| compound | space group | functional | theoretical energy gap [eV] |
|---|---|---|---|
| Li<sub>2</sub>PdP<sub>2</sub>O<sub>7</sub> | Imma | HSE06 | 2.96 |
| Ba5PtAs2O | Cmc21 | HSE06 | 1.27 |